Simulation summary

Ti2N [P42/mnm], solute Cd atoms, Δμi ≤ 0 and vacancy E_f ≥ 0 as the only bounds on the rich limits, no limits from other compounds / r²SCAN (remark: this method missed its lab check; this route is in doubt) / activation energy for Ti-vacancy-mediated diffusion at equilibrium under Ti-rich conditions, referenced to the most stable site 5.20 eV / equilibrium Ea for Ti-vacancy-assisted diffusion from the ground-state site, N-rich 3.00 eV